Relaxed structures from a DFT study of Ge at the Σ5 (001) twist grain boundary in fcc Ir

They can include metastable forms and reference structures, such as a clean host or a free molecule. Learned potentials proposed many of the starting structures, and made any amorphous part.

A periodic cell (1 Ge and 139 Ir atoms), relaxed in r2SCAN with the first 20 atoms held:
140
Lattice="6.0794 6.0794 0 -6.0794 6.0794 0 -1.2228 -2.4329 27.4378" pbc="T T T"
Ir -0.001 0.001 0.864
Ir -0.001 6.08 0.864
Ir -1.23 2.445 1.172
Ir 1.23 3.635 1.172
Ir -2.444 4.85 1.172
Ir 3.635 4.849 1.172
Ir -3.634 7.31 1.171
Ir 2.445 7.31 1.171
Ir -1.23 8.524 1.172
Ir 1.23 9.714 1.172
Ir -1.815 -0.624 26.271
Ir -0.621 1.839 26.271
Ir -3.026 3.052 26.274
Ir 3.053 3.052 26.274
Ir -5.492 4.243 26.271
Ir 0.587 4.243 26.271
Ir -1.815 5.455 26.271
Ir -0.621 7.919 26.271
Ir -4.259 6.686 26.572
Ir 1.82 6.686 26.572
Ir 0.607 1.811 2.998
Ir -3.038 3.04 3.037
Ir 3.04 3.04 3.038
Ir -0.603 4.27 3
Ir -4.267 5.474 3.001
Ir 1.814 5.474 3
Ir -1.811 6.686 2.999
Ir 4.271 6.685 3
Ir 0.606 7.889 2.999
Ir -0.604 10.347 2.999
Ir 0.002 0.001 4.935
Ir -1.203 2.435 4.936
Ir 1.206 3.645 4.937
Ir -2.433 4.875 4.936
Ir 3.646 4.875 4.936
Ir 0.002 6.08 4.935
Ir -3.642 7.284 4.936
Ir 2.436 7.285 4.936
Ir -1.203 8.515 4.937
Ir 1.207 9.725 4.936
Ir 0.624 1.821 6.856
Ir -3.038 3.04 6.853
Ir 3.042 3.04 6.856
Ir -0.621 4.258 6.856
Ir -4.257 5.457 6.856
Ir 1.823 5.458 6.857
Ir -1.819 6.702 6.856
Ir 4.26 6.702 6.856
Ir 0.625 7.901 6.856
Ir -0.62 10.338 6.857
Ir 0.002 0 8.774
Ir -1.206 2.429 8.783
Ir 1.205 3.644 8.776
Ir -2.426 4.871 8.783
Ir 3.646 4.877 8.776
Ir 0.002 6.08 8.774
Ir -3.642 7.282 8.776
Ir 2.431 7.288 8.782
Ir -1.2 8.515 8.776
Ir 1.211 9.731 8.783
Ir -1.811 0.612 10.708
Ir 0.604 1.81 10.713
Ir -3.037 3.039 10.683
Ir 3.042 3.039 10.674
Ir -0.61 4.267 10.711
Ir -4.264 5.468 10.708
Ir 1.812 5.478 10.712
Ir -1.807 6.681 10.712
Ir 0.616 7.893 10.71
Ir -0.599 10.351 10.713
Ir 1.229 3.645 12.528
Ir 3.647 4.852 12.527
Ir -3.64 7.306 12.529
Ir -1.221 8.515 12.526
Ir -1.225 2.441 12.552
Ir -4.846 3.64 12.553
Ir -2.44 4.85 12.554
Ir 2.447 7.307 12.556
Ir 0.004 -0.002 12.867
Ir 0.005 6.079 12.869
Ge 3.037 3.041 14.46
Ir -3.047 3.04 14.593
Ir -0.594 1.813 14.897
Ir -5.502 4.265 14.896
Ir 0.587 4.257 14.886
Ir -1.817 5.492 14.896
Ir 4.252 5.486 14.886
Ir -4.264 6.675 14.886
Ir 1.803 6.668 14.894
Ir -0.606 7.901 14.89
Ir -2.435 1.222 16.727
Ir 1.22 2.426 16.739
Ir -1.232 3.651 16.724
Ir -3.661 4.856 16.727
Ir 2.418 4.857 16.741
Ir -2.435 7.299 16.743
Ir 1.22 8.506 16.727
Ir -1.231 9.731 16.737
Ir -0.006 0.002 16.761
Ir -0.006 6.081 16.762
Ir -1.842 -0.604 18.663
Ir -0.617 1.829 18.664
Ir -3.047 3.039 18.663
Ir 3.032 3.039 18.655
Ir -5.474 4.249 18.664
Ir 0.599 4.245 18.665
Ir -1.837 5.468 18.663
Ir -4.251 6.683 18.671
Ir 1.824 6.69 18.671
Ir -0.611 7.912 18.665
Ir -0.005 -0.008 20.594
Ir -2.426 1.227 20.583
Ir -4.872 2.417 20.584
Ir 1.202 2.423 20.583
Ir -1.226 3.661 20.576
Ir -3.659 4.86 20.583
Ir 2.426 4.865 20.584
Ir -0.005 6.071 20.593
Ir -2.432 7.303 20.584
Ir -1.222 9.733 20.576
Ir -1.826 -0.598 22.506
Ir -0.616 1.815 22.506
Ir -3.055 3.043 22.503
Ir 3.024 3.043 22.498
Ir -5.465 4.251 22.506
Ir 0.614 4.252 22.505
Ir -1.828 5.482 22.506
Ir -4.26 6.687 22.51
Ir 1.821 6.687 22.511
Ir -0.615 7.893 22.506
Ir 0.009 0.001 24.45
Ir -2.449 1.215 24.444
Ir -4.865 2.422 24.442
Ir 1.214 2.424 24.441
Ir -1.221 3.646 24.401
Ir -3.652 4.873 24.441
Ir 2.429 4.873 24.44
Ir -2.451 7.295 24.444
Ir -1.221 9.724 24.401
Ir 0.008 6.08 24.451

A periodic cell (1 Ge and 139 Ir atoms), relaxed in r2SCAN with the first 20 atoms held:
140
Lattice="6.0794 6.0794 0 -6.0794 6.0794 0 -1.2228 -2.4329 27.4378" pbc="T T T"
Ir -0.001 0.001 0.864
Ir -0.001 6.08 0.864
Ir -1.23 2.445 1.172
Ir 1.23 3.635 1.172
Ir -2.444 4.85 1.172
Ir 3.635 4.849 1.172
Ir -3.634 7.31 1.171
Ir 2.445 7.31 1.171
Ir -1.23 8.524 1.172
Ir 1.23 9.714 1.172
Ir -1.815 -0.624 26.271
Ir -0.621 1.839 26.271
Ir -3.026 3.052 26.274
Ir 3.053 3.052 26.274
Ir -5.492 4.243 26.271
Ir 0.587 4.243 26.271
Ir -1.815 5.455 26.271
Ir -0.621 7.919 26.271
Ir -4.259 6.686 26.572
Ir 1.82 6.686 26.572
Ir 0.606 1.811 3
Ir -3.039 3.04 3.04
Ir 3.04 3.04 3.039
Ir -0.605 4.265 3.004
Ir -4.263 5.472 3.004
Ir 1.813 5.474 3.002
Ir -1.81 6.686 3.002
Ir 4.265 6.687 3.004
Ir 0.607 7.894 3.003
Ir -0.604 10.348 3.001
Ir 0.001 0.001 4.939
Ir -1.205 2.427 4.945
Ir 1.206 3.643 4.942
Ir -2.427 4.874 4.944
Ir 3.645 4.875 4.942
Ir 0.001 6.08 4.939
Ir -3.642 7.285 4.942
Ir 2.429 7.286 4.944
Ir -1.205 8.516 4.942
Ir 1.207 9.733 4.945
Ir 0.627 1.821 6.864
Ir -3.038 3.04 6.865
Ir 3.041 3.04 6.869
Ir -0.626 4.262 6.857
Ir -4.261 5.453 6.857
Ir 1.822 5.456 6.864
Ir -1.819 6.704 6.864
Ir 4.264 6.706 6.856
Ir 0.629 7.898 6.856
Ir -0.624 10.338 6.865
Ir 0.002 0 8.782
Ir -1.205 2.426 8.781
Ir 1.204 3.644 8.79
Ir -2.425 4.872 8.78
Ir 3.644 4.876 8.79
Ir 0.002 6.08 8.782
Ir -3.642 7.283 8.79
Ir 2.428 7.286 8.781
Ir -1.201 8.515 8.791
Ir 1.208 9.733 8.781
Ge 3.042 3.039 10.602
Ir -1.828 0.599 10.725
Ir 0.594 1.801 10.733
Ir -3.037 3.039 10.679
Ir -0.597 4.251 10.725
Ir -4.247 5.48 10.724
Ir 1.802 5.488 10.732
Ir -1.799 6.672 10.733
Ir 0.602 7.909 10.725
Ir -0.589 10.359 10.733
Ir 1.246 3.635 12.548
Ir 3.635 4.831 12.545
Ir -3.628 7.326 12.548
Ir -1.238 8.524 12.549
Ir -1.235 2.434 12.558
Ir -4.837 3.647 12.558
Ir -2.434 4.839 12.559
Ir 2.44 7.319 12.561
Ir 0.005 -0.002 12.849
Ir 0.005 6.077 12.85
Ir -3.045 3.039 14.605
Ir 3.034 3.04 14.578
Ir -0.605 1.807 14.892
Ir -5.489 4.27 14.89
Ir 0.591 4.273 14.883
Ir -1.811 5.484 14.888
Ir 4.269 5.485 14.878
Ir -4.28 6.675 14.876
Ir 1.799 6.676 14.887
Ir -0.605 7.884 14.886
Ir -2.438 1.224 16.719
Ir 1.226 2.431 16.716
Ir -1.233 3.647 16.715
Ir -3.655 4.854 16.719
Ir 2.426 4.854 16.719
Ir -2.44 7.304 16.719
Ir 1.224 8.51 16.718
Ir -1.234 9.727 16.713
Ir -0.004 0.002 16.755
Ir -0.004 6.08 16.756
Ir 3.034 3.039 18.65
Ir -1.84 -0.605 18.655
Ir -0.61 1.832 18.656
Ir -3.046 3.039 18.651
Ir -5.479 4.245 18.656
Ir 0.602 4.244 18.655
Ir -1.84 5.475 18.657
Ir -4.25 6.684 18.662
Ir 1.829 6.684 18.664
Ir -0.611 7.914 18.655
Ir -0.003 -0.008 20.587
Ir -2.429 1.225 20.578
Ir -4.874 2.422 20.579
Ir 1.205 2.422 20.58
Ir -1.222 3.655 20.571
Ir -3.653 4.863 20.579
Ir 2.427 4.863 20.579
Ir -0.003 6.072 20.586
Ir -2.431 7.305 20.579
Ir -1.222 9.735 20.572
Ir -1.827 -0.598 22.502
Ir -0.615 1.814 22.502
Ir -3.055 3.042 22.496
Ir 3.025 3.043 22.496
Ir -5.464 4.252 22.502
Ir 0.615 4.252 22.502
Ir -1.827 5.481 22.502
Ir -4.258 6.688 22.507
Ir 1.82 6.688 22.506
Ir -0.615 7.894 22.502
Ir 0.007 0.001 24.445
Ir -2.449 1.215 24.442
Ir -4.865 2.423 24.439
Ir 1.214 2.423 24.441
Ir -1.22 3.645 24.399
Ir -3.651 4.872 24.439
Ir 2.428 4.874 24.439
Ir 0.008 6.08 24.444
Ir -2.449 7.294 24.442
Ir -1.221 9.725 24.399

A periodic cell (1 Ge and 139 Ir atoms), relaxed in r2SCAN with the first 20 atoms held:
140
Lattice="6.0794 6.0794 0 -6.0794 6.0794 0 -1.2228 -2.4329 27.4378" pbc="T T T"
Ir -0.001 0.001 0.864
Ir -0.001 6.08 0.864
Ir -1.23 2.445 1.172
Ir 1.23 3.635 1.172
Ir -2.444 4.85 1.172
Ir 3.635 4.849 1.172
Ir -3.634 7.31 1.171
Ir 2.445 7.31 1.171
Ir -1.23 8.524 1.172
Ir 1.23 9.714 1.172
Ir -1.815 -0.624 26.271
Ir -0.621 1.839 26.271
Ir -3.026 3.052 26.274
Ir 3.053 3.052 26.274
Ir -5.492 4.243 26.271
Ir 0.587 4.243 26.271
Ir -1.815 5.455 26.271
Ir -0.621 7.919 26.271
Ir -4.259 6.686 26.572
Ir 1.82 6.686 26.572
Ir 0.604 1.81 3.001
Ir -3.041 3.04 3.041
Ir 3.038 3.04 3.041
Ir -0.607 4.267 3.003
Ir -4.268 5.472 3.003
Ir 1.81 5.473 3.003
Ir -1.812 6.685 3.002
Ir 4.266 6.686 3.003
Ir 0.604 7.89 3.003
Ir -0.606 10.347 3.002
Ir -0.002 -0.001 4.943
Ir -1.208 2.433 4.941
Ir 1.201 3.644 4.941
Ir -2.438 4.873 4.943
Ir 3.642 4.875 4.941
Ir -0.003 6.078 4.944
Ir -3.647 7.282 4.94
Ir 2.431 7.283 4.941
Ir -1.208 8.513 4.94
Ir 1.2 9.724 4.942
Ir 0.619 1.82 6.863
Ir -3.045 3.035 6.868
Ir 3.035 3.038 6.864
Ir -0.627 4.256 6.865
Ir -4.263 5.455 6.864
Ir 1.817 5.455 6.865
Ir -1.826 6.701 6.863
Ir 4.254 6.7 6.864
Ir 0.615 7.9 6.866
Ir -0.629 10.338 6.865
Ir -0.004 0.001 8.788
Ir -1.207 2.431 8.787
Ir 1.2 3.644 8.791
Ir -2.44 4.873 8.786
Ir 3.637 4.871 8.788
Ir -0.007 6.075 8.787
Ir -3.651 7.283 8.79
Ir 2.425 7.278 8.786
Ir -1.217 8.514 8.791
Ir 1.194 9.723 8.787
Ir -1.826 0.598 10.715
Ir 0.6 1.807 10.731
Ir -3.048 3.035 10.676
Ir 3.025 3.039 10.698
Ir -0.61 4.265 10.728
Ir -4.273 5.472 10.722
Ir 1.794 5.465 10.741
Ir -1.819 6.683 10.722
Ir 0.598 7.889 10.721
Ir -0.614 10.35 10.728
Ir -1.25 2.439 12.538
Ir -2.448 4.837 12.549
Ir 2.439 7.314 12.543
Ir -1.24 8.528 12.547
Ir -4.85 3.633 12.553
Ir 1.205 3.62 12.626
Ir 3.62 4.85 12.56
Ir -3.629 7.307 12.562
Ir 0.003 -0.009 12.842
Ir -0.007 6.094 12.857
Ir 3.082 3.036 14.622
Ir -3.017 3.058 14.595
Ir -0.587 1.781 14.861
Ir -5.48 4.274 14.895
Ge 0.584 4.323 14.875
Ir -1.819 5.507 14.876
Ir 4.274 5.477 14.889
Ir -4.278 6.677 14.89
Ir 1.814 6.708 14.882
Ir -0.576 7.883 14.884
Ir -2.424 1.223 16.711
Ir 1.232 2.429 16.72
Ir -1.223 3.647 16.702
Ir 2.433 4.84 16.701
Ir -3.64 4.858 16.719
Ir -2.429 7.307 16.719
Ir 1.241 8.513 16.722
Ir -1.229 9.721 16.716
Ir -0.004 0 16.767
Ir 0.007 6.088 16.772
Ir -3.04 3.036 18.65
Ir 3.037 3.041 18.649
Ir 0.612 4.243 18.646
Ir -1.822 -0.6 18.665
Ir -0.601 1.838 18.652
Ir -5.47 4.241 18.662
Ir -1.827 5.47 18.651
Ir -4.239 6.679 18.662
Ir 1.84 6.679 18.657
Ir -0.607 7.918 18.657
Ir -0.006 -0.009 20.579
Ir -2.424 1.225 20.582
Ir -4.859 2.425 20.573
Ir 1.21 2.423 20.577
Ir -1.215 3.655 20.57
Ir -3.646 4.874 20.575
Ir 2.434 4.863 20.577
Ir 0.005 6.072 20.583
Ir -2.423 7.302 20.579
Ir -1.215 9.724 20.569
Ir -1.823 -0.598 22.502
Ir -0.611 1.814 22.503
Ir -3.05 3.045 22.495
Ir 3.029 3.041 22.493
Ir -5.46 4.251 22.501
Ir 0.62 4.252 22.501
Ir -1.823 5.482 22.501
Ir -4.257 6.686 22.503
Ir 1.825 6.688 22.507
Ir -0.609 7.893 22.502
Ir 0.009 0.001 24.444
Ir -2.447 1.215 24.445
Ir -4.862 2.424 24.439
Ir 1.215 2.422 24.437
Ir -1.22 3.647 24.398
Ir -3.65 4.874 24.439
Ir 2.431 4.87 24.438
Ir 0.011 6.081 24.443
Ir -2.447 7.296 24.446
Ir -1.219 9.725 24.398

A periodic cell (1 Ge and 139 Ir atoms), relaxed in r2SCAN with the first 20 atoms held:
140
Lattice="6.0794 6.0794 0 -6.0794 6.0794 0 -1.2228 -2.4329 27.4378" pbc="T T T"
Ir -0.001 0.001 0.864
Ir -0.001 6.08 0.864
Ir -1.23 2.445 1.172
Ir 1.23 3.635 1.172
Ir -2.444 4.85 1.172
Ir 3.635 4.849 1.172
Ir -3.634 7.31 1.171
Ir 2.445 7.31 1.171
Ir -1.23 8.524 1.172
Ir 1.23 9.714 1.172
Ir -1.815 -0.624 26.271
Ir -0.621 1.839 26.271
Ir -3.026 3.052 26.274
Ir 3.053 3.052 26.274
Ir -5.492 4.243 26.271
Ir 0.587 4.243 26.271
Ir -1.815 5.455 26.271
Ir -0.621 7.919 26.271
Ir -4.259 6.686 26.572
Ir 1.82 6.686 26.572
Ir 0.608 1.813 3.003
Ir -3.039 3.041 3.041
Ir 3.041 3.043 3.042
Ir -0.605 4.268 3.004
Ir -4.264 5.475 3.004
Ir 1.81 5.476 3.003
Ir -1.809 6.688 2.998
Ir 4.269 6.688 2.999
Ir 0.606 7.894 3.003
Ir -0.603 10.351 3.001
Ir 0.003 0.006 4.942
Ir -1.202 2.44 4.94
Ir 1.207 3.65 4.941
Ir -2.434 4.877 4.944
Ir 3.648 4.881 4.941
Ir 0.001 6.085 4.944
Ir -3.643 7.288 4.941
Ir 2.435 7.288 4.94
Ir -1.203 8.522 4.942
Ir 1.205 9.73 4.942
Ir 0.625 1.829 6.864
Ir -3.039 3.037 6.87
Ir 3.041 3.049 6.866
Ir -0.621 4.265 6.866
Ir -4.247 5.464 6.867
Ir 1.822 5.465 6.866
Ir -1.822 6.71 6.861
Ir 4.26 6.709 6.86
Ir 0.615 7.908 6.866
Ir -0.618 10.354 6.87
Ir -0.001 0.007 8.785
Ir -1.197 2.444 8.788
Ir 1.205 3.657 8.795
Ir -2.438 4.888 8.786
Ir 3.643 4.888 8.789
Ir 0.005 6.085 8.786
Ir -3.648 7.298 8.792
Ir 2.441 7.303 8.776
Ir -1.198 8.518 8.786
Ir 1.203 9.735 8.78
Ir -1.81 0.622 10.73
Ir 0.609 1.823 10.736
Ir -3.037 3.04 10.677
Ir 3.049 3.054 10.672
Ir -0.607 4.278 10.721
Ir -4.262 5.489 10.723
Ir 1.802 5.483 10.74
Ir -1.806 6.697 10.723
Ir 0.603 7.896 10.724
Ir -0.601 10.366 10.719
Ir -4.841 3.648 12.545
Ir -2.442 4.849 12.547
Ir -1.251 2.465 12.583
Ge 1.287 3.627 12.565
Ir 3.665 4.861 12.557
Ir -3.607 7.305 12.565
Ir 2.443 7.319 12.552
Ir -1.231 8.551 12.559
Ir 0.022 0.025 12.848
Ir 0.001 6.126 12.821
Ir -3.052 3.037 14.602
Ir 3.047 3.03 14.589
Ir 0.573 4.24 14.812
Ir -0.611 1.783 14.905
Ir -5.494 4.264 14.887
Ir -1.818 5.485 14.88
Ir 4.271 5.473 14.899
Ir -4.289 6.669 14.887
Ir 1.804 6.657 14.876
Ir -0.602 7.873 14.895
Ir -2.449 1.207 16.726
Ir 1.219 2.425 16.712
Ir -1.239 3.637 16.706
Ir -3.656 4.846 16.72
Ir 2.417 4.833 16.701
Ir -0.004 6.063 16.746
Ir -2.443 7.293 16.719
Ir 1.224 8.499 16.712
Ir -1.234 9.715 16.718
Ir -0.008 -0.011 16.767
Ir -3.044 3.032 18.646
Ir 3.028 3.029 18.648
Ir 0.6 4.237 18.649
Ir -1.847 -0.616 18.654
Ir -0.614 1.828 18.653
Ir -5.48 4.231 18.654
Ir -1.842 5.466 18.651
Ir -4.252 6.675 18.662
Ir 1.825 6.674 18.66
Ir -0.611 7.898 18.651
Ir -0.008 -0.016 20.582
Ir -2.433 1.218 20.577
Ir -4.875 2.415 20.577
Ir 1.202 2.416 20.578
Ir -1.223 3.649 20.571
Ir -3.654 4.858 20.578
Ir 2.425 4.856 20.577
Ir -0.006 6.064 20.586
Ir -2.432 7.297 20.578
Ir -1.223 9.724 20.568
Ir -1.828 -0.604 22.5
Ir -0.617 1.809 22.502
Ir -3.056 3.038 22.494
Ir 3.023 3.037 22.494
Ir -5.465 4.246 22.5
Ir 0.614 4.247 22.502
Ir -1.828 5.477 22.502
Ir -4.261 6.683 22.505
Ir 1.819 6.683 22.506
Ir -0.616 7.888 22.503
Ir 0.006 -0.002 24.442
Ir -2.45 1.212 24.441
Ir -4.865 2.42 24.439
Ir 1.214 2.419 24.439
Ir -1.222 3.643 24.399
Ir -3.652 4.87 24.438
Ir 2.428 4.869 24.437
Ir 0.007 6.078 24.444
Ir -2.45 7.293 24.442
Ir -1.222 9.723 24.398

A slab (1 Ge and 140 Ir atoms), relaxed in r2SCAN with the first 20 atoms held:
141
Lattice="6.0794 6.0794 0 -6.0794 6.0794 0 0 0 38.07" pbc="T T F"
Ir -0.622 1.843 17.868
Ir -3.026 3.053 17.868
Ir 3.053 3.053 17.868
Ir 0.588 4.247 17.868
Ir -1.816 5.457 17.868
Ir 4.263 5.458 17.868
Ir -0.622 7.922 17.868
Ir 0.588 10.327 17.868
Ir -4.258 6.689 18.172
Ir 1.821 6.69 18.172
Ir -1.219 3.65 19.899
Ir -1.219 9.73 19.899
Ir 0.013 1.208 20.204
Ir 2.418 2.418 20.204
Ir -4.856 4.882 20.204
Ir 1.223 4.883 20.204
Ir -2.451 6.092 20.204
Ir 3.628 6.093 20.204
Ir 0.013 7.287 20.204
Ir 2.418 8.497 20.204
Ir -0.611 1.827 6.494
Ir -3.043 3.043 6.495
Ir 3.036 3.043 6.494
Ir 0.605 4.257 6.495
Ir -1.827 5.473 6.495
Ir 4.252 5.473 6.495
Ir -4.259 6.69 6.492
Ir 1.821 6.69 6.492
Ir -0.611 7.906 6.494
Ir 0.605 10.336 6.494
Ir -0.003 0.004 8.309
Ir 1.215 2.434 8.31
Ir -1.219 3.65 8.308
Ir -3.653 4.866 8.31
Ir 2.427 4.867 8.31
Ir -0.003 6.084 8.309
Ir -2.435 7.296 8.309
Ir 3.644 7.296 8.309
Ir 1.215 8.513 8.31
Ir -1.219 9.73 8.308
Ir -0.611 1.826 10.249
Ir 3.037 3.042 10.248
Ir 0.605 4.259 10.249
Ir -1.827 5.474 10.249
Ir 4.252 5.474 10.249
Ir -0.611 7.905 10.249
Ir 3.037 9.121 10.249
Ir 0.605 10.338 10.249
Ir -4.259 6.69 10.255
Ir 1.821 6.69 10.255
Ir 1.206 2.433 12.179
Ir -1.219 3.65 12.171
Ir -3.644 4.867 12.179
Ir 2.435 4.867 12.179
Ir -0.002 6.075 12.179
Ir -2.437 7.305 12.179
Ir 3.643 7.305 12.179
Ir 1.206 8.513 12.179
Ir -1.219 9.73 12.171
Ir -0.002 12.154 12.179
Ir -0.613 1.816 14.096
Ir 3.025 3.045 14.095
Ir 0.616 4.255 14.095
Ir -1.825 5.484 14.096
Ir 4.254 5.484 14.096
Ir -4.259 6.69 14.1
Ir 1.82 6.69 14.1
Ir -0.613 7.896 14.095
Ir 3.025 9.125 14.095
Ir 0.616 10.334 14.095
Ir 1.214 2.424 16.035
Ir -1.219 3.65 15.995
Ir -3.652 4.876 16.035
Ir 2.427 4.876 16.035
Ir -6.071 6.083 16.036
Ir 0.008 6.083 16.036
Ir -2.446 7.297 16.036
Ir 3.633 7.297 16.036
Ir 1.214 8.503 16.035
Ir -1.219 9.73 15.995
Ir -1.826 1.838 22.035
Ir 0.595 3.042 22.037
Ir -3.033 4.258 22.036
Ir 3.046 4.258 22.038
Ir -0.613 5.462 22.035
Ir -1.825 7.918 22.035
Ir 0.593 9.123 22.035
Ir -0.613 11.543 22.036
Ir -4.258 6.691 22.076
Ir 1.819 6.69 22.077
Ir -0.014 1.216 23.977
Ir 2.428 2.444 23.976
Ir -1.22 3.649 23.97
Ir 1.214 4.856 23.976
Ir -2.423 6.085 23.975
Ir 3.653 6.085 23.977
Ir -0.014 7.296 23.977
Ir 2.424 8.525 23.974
Ir -1.218 9.731 23.972
Ir 1.216 10.937 23.974
Ir 0.604 3.035 25.89
Ir -3.042 4.266 25.886
Ir 3.038 4.266 25.89
Ir -0.602 5.469 25.894
Ir 5.475 5.474 25.891
Ir -4.256 6.693 25.902
Ir 1.82 6.69 25.899
Ir -1.834 7.908 25.891
Ir 4.242 7.905 25.893
Ir 0.601 9.118 25.893
Ir -0.004 1.219 27.823
Ir 2.429 2.437 27.827
Ir -1.215 3.655 27.811
Ir 1.214 4.866 27.827
Ir -2.44 6.085 27.817
Ir 3.646 6.08 27.828
Ir -0.004 7.298 27.822
Ir 2.434 8.511 27.816
Ir -1.222 9.73 27.821
Ir 1.208 10.941 27.817
Ir -1.817 1.838 29.747
Ir -3.043 4.257 29.746
Ir -0.624 5.483 29.746
Ir -4.267 6.679 29.748
Ir 0.615 9.116 29.745
Ir 0.61 3.051 29.769
Ir 3.037 4.256 29.763
Ir 5.46 5.469 29.77
Ir 1.825 6.685 29.771
Ir -1.83 7.913 29.77
Ir -0.003 1.218 31.572
Ir -1.233 3.649 31.571
Ir -4.853 4.869 31.569
Ir 1.186 4.877 31.618
Ir -2.435 6.071 31.57
Ir 3.654 6.11 31.618
Ir -0.003 7.298 31.572
Ir -3.663 8.487 31.618
Ir 2.427 8.527 31.569
Ir -1.191 9.72 31.621
Ge 3.038 4.259 33.199

A slab (1 Ge and 139 Ir atoms), relaxed in r2SCAN with the first 20 atoms held:
140
Lattice="6.0794 6.0794 0 -6.0794 6.0794 0 0 0 38.07" pbc="T T F"
Ir -0.622 1.843 17.868
Ir -3.026 3.053 17.868
Ir 3.053 3.053 17.868
Ir 0.588 4.247 17.868
Ir -1.816 5.457 17.868
Ir 4.263 5.458 17.868
Ir -0.622 7.922 17.868
Ir 0.588 10.327 17.868
Ir -4.258 6.689 18.172
Ir 1.821 6.69 18.172
Ir -1.219 3.65 19.899
Ir -1.219 9.73 19.899
Ir 0.013 1.208 20.204
Ir 2.418 2.418 20.204
Ir -4.856 4.882 20.204
Ir 1.223 4.883 20.204
Ir -2.451 6.092 20.204
Ir 3.628 6.093 20.204
Ir 0.013 7.287 20.204
Ir 2.418 8.497 20.204
Ir -0.659 1.841 6.52
Ir -3.06 3.066 6.522
Ir 3.05 3.098 6.517
Ir 0.621 4.234 6.522
Ir -1.779 5.459 6.52
Ir 4.277 5.496 6.52
Ir 1.821 6.69 6.525
Ir -0.636 7.884 6.52
Ir 0.591 10.282 6.517
Ir 1.232 2.392 8.281
Ir -1.219 3.65 8.336
Ir -3.67 4.908 8.282
Ir 2.43 4.861 8.338
Ir -6.039 6.098 8.28
Ir -0.008 6.084 8.34
Ir -2.479 7.282 8.28
Ir 3.649 7.296 8.341
Ir 1.211 8.518 8.338
Ir -1.219 9.73 8.331
Ir -0.601 1.827 10.248
Ir -1.838 5.473 10.248
Ir -4.259 6.69 10.235
Ir 1.821 6.69 10.248
Ir -3.042 9.112 10.248
Ir 0.604 10.347 10.248
Ir -3.043 3.044 10.255
Ir 0.605 4.257 10.255
Ir 4.255 5.474 10.256
Ir -0.614 7.906 10.257
Ir 1.208 2.432 12.181
Ir -1.219 3.65 12.171
Ir -3.647 4.868 12.181
Ir 2.448 4.87 12.175
Ir 0.001 6.062 12.175
Ir -2.438 7.302 12.18
Ir 3.64 7.318 12.175
Ir 1.193 8.51 12.175
Ir -1.219 9.73 12.171
Ir 0 12.157 12.18
Ir -0.614 1.82 14.096
Ir 3.029 3.046 14.097
Ir 0.62 4.255 14.096
Ir -1.824 5.481 14.096
Ir 4.255 5.487 14.097
Ir -4.259 6.69 14.102
Ir 1.821 6.69 14.097
Ir -0.614 7.892 14.097
Ir 3.021 9.125 14.096
Ir 0.612 10.333 14.097
Ir 1.214 2.424 16.035
Ir -1.219 3.65 15.998
Ir -3.652 4.876 16.035
Ir 2.429 4.878 16.035
Ir -6.072 6.083 16.036
Ir 0.009 6.081 16.034
Ir -2.446 7.297 16.036
Ir 3.633 7.299 16.034
Ir 1.212 8.502 16.035
Ir -1.219 9.73 15.999
Ir -1.826 1.839 22.035
Ir 0.595 3.042 22.035
Ir -3.033 4.258 22.037
Ir 3.048 4.257 22.035
Ir -0.612 5.462 22.035
Ir -1.825 7.916 22.036
Ir 0.595 9.121 22.038
Ir -0.614 11.541 22.035
Ir -4.26 6.689 22.076
Ir 1.822 6.69 22.077
Ir -0.016 1.216 23.974
Ir 2.425 2.442 23.974
Ir -1.218 3.651 23.97
Ir 1.217 4.855 23.974
Ir -2.425 6.085 23.977
Ir 3.655 6.084 23.977
Ir -0.012 7.294 23.976
Ir 2.427 8.524 23.976
Ir -1.22 9.728 23.972
Ir 1.213 10.936 23.976
Ir 0.603 3.034 25.886
Ir -3.043 4.266 25.89
Ir 3.04 4.262 25.893
Ir -0.601 5.475 25.893
Ir -4.262 6.687 25.902
Ir 1.821 6.69 25.899
Ir -1.834 7.906 25.891
Ir 4.243 7.911 25.894
Ir 0.603 9.114 25.89
Ir -0.604 11.551 25.891
Ir 0.002 1.215 27.817
Ir 2.433 2.439 27.817
Ir -1.223 3.645 27.811
Ir 1.207 4.868 27.817
Ir -2.435 6.081 27.824
Ir 3.645 6.082 27.822
Ir -0.005 7.3 27.828
Ir 2.427 8.514 27.827
Ir -1.217 9.729 27.821
Ir 1.212 10.942 27.827
Ir -1.814 1.818 29.746
Ir 0.604 3.044 29.746
Ir 3.026 4.264 29.746
Ir -0.621 5.462 29.747
Ir -4.251 6.701 29.748
Ir -3.048 4.25 29.769
Ir 1.816 6.695 29.771
Ir -1.819 7.911 29.77
Ir 0.604 9.123 29.763
Ir -0.609 11.546 29.77
Ir -0.003 1.23 31.57
Ir 2.415 2.432 31.57
Ir -1.206 3.651 31.571
Ir -4.855 4.893 31.618
Ir 1.214 4.853 31.569
Ir -2.436 6.082 31.572
Ir 3.644 6.082 31.573
Ir -0.013 7.27 31.619
Ir 2.455 8.503 31.618
Ir -1.247 9.74 31.621
Ge 0.604 9.12 33.199
